iron monoaluminide (FeAl) (Pm-3m, #221), (100) face, 17.0 Å slab, relaxed in the 1×1 cell, cut between atomic planes 1.42 Å apart, with Fe outermost on one side and Al on the other, on the side cut with Al outermost, for the Fe atom 1.21 Å below the outermost atom / DFT-r2SCAN (remark: a lower, probably false magnetic state was set aside) / outward relaxation relative to the bulk-terminated position: 0.05 Å / magnitude of the lateral shift from the unrelaxed bulk position: 0.00 Å / QTAIM atomic charge: -2.50 e / d_min(Fe-Al): 2.345 Å
Al(N(CH₃)₂)F(ad) dissociation to Al(N(CH₃)₂)(ad) + F(ad) over CoAl(110) (Al/Co termination) / r²SCAN+rVV10//rev-vdW-DF2 (remark: the same calculation in rev-vdW-DF2 missed its lab check; the slab's lower magnetic state isn't used) / activation energy from the adsorbed reactant: 0.89 eV
amorphous indium gallium zinc oxide with an atomic ratio of In:Ga:Zn = 2:1:2, O atom (bonded to 3 In; 3.98 Å from the defect) at an O vacancy (charge 0; the missing O was bonded to 3 In and 1 Ga; nearest metals Ga at 1.8 Å, In at 2.0 Å, In at 2.4 Å, In at 2.5 Å and Ga at 3.5 Å) / DFT-r2SCAN (remark: not checked against measurements; a learned potential made the glass; with the core hole its sign may differ) / initial-state ΔBE(O 1s) vs. the O mean in the defect-free film: -0.06 eV / initial-state contribution to the O 1s binding energy shift, referenced to the same atom with no defect present: 0.01 eV
pristine CoSi₂(111) terminated by a complete Si–Co–Si triple layer, Hf atom (in Cl3Hf; bonded to 3 Cl, and to 4 Si and 3 Co of the surface) of reacted HfCl4 (split into Cl3Hf (on Co and Si) and Cl (on Co and Si)), coverage 0.91 per nm² / RPBE ΔSCF on r²SCAN+rVV10 geometries (remark: its lab check passed, but had no case like this; its calibration, in a metal, may not carry over; other products may be lower; less sure for a transition metal in a compound) / Hf 4f7/2 core-level binding energy relative to EF (calibrated against one experimental peak): 15.52 eV
m-hafnia, Ni interstitial (Niᵢ), charge +1, spin 1/2, about Ci symmetry, nucleus: Hf with 7 O at 2.04 to 2.25 Å, 3.78 Å from the atom with the most spin, mean of 2 alike / PBEsol on HSE06 geometries / Voronoi spin population of the atom: 0.004 electrons
a-InGaZnO₄ cooled at a rate of 270 × 10¹² K/s, In atom (with a share of the trapped electrons; neighbours O at 2.10, 2.19 and 2.23 Å; nearest metal Zn at 2.65 Å; 2.6 Å from the defect) at interstitial H (charge -1; as a hydroxyl; nearest metals Ga at 2.4 Å, In at 2.6 Å, In at 2.6 Å, Zn at 3.0 Å and Ga at 3.2 Å) / r²SCAN ΔSCF (remark: not checked against measurements; a learned potential made the glass; it may ionize in a larger cell; metals trap two of the electrons, and in HSE06 such forms are almost never as stable as charge +1; includes a lasting rearrangement of the glass; without the cell's charged background, about 0.2 eV higher per unit of positive charge) / indium 3d core-level binding energy minus its mean value in the film without defects: -0.74 eV
bare tungsten(110), reaction Hf(NEtMe)4 → C12H31HfN4* + H* (by C-H scission; Hf(NEtMe)4 = tetrakis(ethylmethylamido)hafnium) at a full inhibitor layer of butylphosphonic acid (bound by BuPO3H2 → PC4H10O3* + ½ H2; 5.4 per nm²), less one molecule per cell,, 1.48 nm² cell, gas at 10 Pa / transition-state theory on rev-vdW-DF2//r²SCAN+rVV10 (remark: not checked against measurements; a higher saddle may lie on the way; an unconfirmed saddle; assumes that the H is carried off; the reference layer relaxed to a lower form; with estimated vibrations) / base-10 logarithm of the per-site net rate in s⁻¹ at 150 °C, assuming no competing reactions: -33.4 / base-10 logarithm of the per-site net rate in s⁻¹ at 250 °C, assuming no competing reactions: -28.4 / base-10 logarithm of the per-site net rate in s⁻¹ at 350 °C, assuming no competing reactions: -25.0
bare W(110) as against amorphous SiO₂ with 4.1 × 10¹⁴ OH/cm², initial uptake of tetrakis(ethylmethylamido)hafnium after the inhibitor (dimethylamino)trimethylsilane (100 Pa; a full layer wherever it stays), precursor at 10 Pa / transition-state theory on rev-vdW-DF2//r²SCAN+rVV10 (no better than guessing on published processes) (remark: this method missed its lab check on sticking probabilities; first steps on ideal surfaces, not a film's selectivity; one patch of a glass that a learned potential made; the slab has a lower form; this approach missed its lab check on selectivity; uptake on SiO2 may be too high; uptake on W(110) may be too high) / log10 of the uptake selectivity for W(110) over SiO₂ (ratio of rates) at 150 °C: 10.5 / log10 of the uptake selectivity for W(110) over SiO₂ (ratio of rates) at 250 °C: 8.6